Calculated properties

When the reaction Mg(acac)* + Cl* + Hacac(g) → Mg(acac)2* + HCl(g) at a top Mg atom (originally bonded to 5 Cl) on MgCl₂ (10-14) (in-plane supercell area: 1.56 nm2) is calculated with ωB97M-V//r²SCAN+rVV10 (remark: not checked against measurements), the reaction energy ΔE for taking up the ligand is -0.35 eV.
When the reaction La(OCH3)* + F* + Si(CH3)3(OCH3)(g) → La(OCH3)2* + SiF(CH3)3(g) at a top La atom (originally bonded to 9 F) on LaF₃ (0001) (in-plane supercell area: 1.33 nm2) is calculated with r²SCAN+rVV10 (remark: not checked against measurements), the reaction energy ΔE for taking up the ligand is -0.01 eV.
When the reaction AlCl2* + F* + SiCl4(g) → AlCl3* + SiFCl3(g) at a top Al atom (originally bonded to 5 F) on α-AlF₃(11-20) surface (in-plane supercell area: 1.39 nm2) is calculated with HSE06-D3(BJ)//r²SCAN+rVV10 (remark: not checked against measurements; a state may be metastable), the reaction energy ΔE for taking up the ligand is 0.42 eV.
When the reaction Ga* + F* + Hacac(g) → Ga(acac)* + HF(g) at a top Ga atom (originally bonded to 3 F and 2 O) on fluorinated β-Ga2O3(010), with 11.6 F per nm² (1.37 nm² cell) is calculated with r²SCAN+rVV10 (remark: not checked against measurements; the surface is metastable, as it has a lower form), the reaction energy ΔE for taking up the ligand is -1.06 eV.